We ran r2SCAN on a (100) slab of tantalum vanadium carbide (Ta$_{5}$VC$_{6}$) (C2/m) (6.6 Å film) and found that its theoretical band gap E$_{g}$ is 0.00 eV.